Simulation summary

Sn5C4O (#71), under biaxial strain of +3% in the (001) plane; r2SCAN+SOC; average DOS within approximately ±0.2 eV of the Fermi level 0.157 states/eV per atom; E_strain 24.46 meV/atom; average in-plane stress (σ_xx + σ_yy)/2 (tensile > 0) 8.997 GPa
Fe2InGa3Se8 (#5), nonmagnetic calculation; WC; average DOS within approximately ±0.4 eV of the Fermi level 0.959 states/eV per atom